Calculated properties

[r2SCAN] H2HfTeO6 [R-3]: volume = 9.0 Å³/atom
[PET-MAD-S 1.6 (machine-learned potential)] SnSi3 [C2]: volume = 21.2 Å³/atom